Calculations on P on O's site in monoclinic HfO2 (P21/c) (on the O site with 3 Hf neighbours at a mean 2.08 Å, net spin 0 μB at charge +1 and 1 μB at charge 0) with DFT (r2SCAN) (remark: it has rearranged away from the named sites; a lower electronic state was found; one charge is never the lowest (negative U); such energies were too low in their lab check) yield a vertical defect-to-conduction-band transition energy, initial charge 0 of 3.72 eV.